Computed values

| crystal | method | remark | rate per path of hopping on the terrace (25 °C) [s⁻¹] | rate per path of hopping on the terrace (100 °C) [s⁻¹] | rate per path of hopping on the terrace (250 °C) [s⁻¹] | rate per path of hopping on the terrace (400 °C) [s⁻¹] |
|---|---|---|---|---|---|---|
| a single Sb adatom at a B step (with a triangular microfacet) of Ir(111) | transition-state theory on RPBE with r2SCAN+rVV10's prefactor | the same calculation in r2SCAN+rVV10 missed its lab check on barriers | 1.9e+07 | 2e+08 | 2.9e+09 | 1.3e+10 |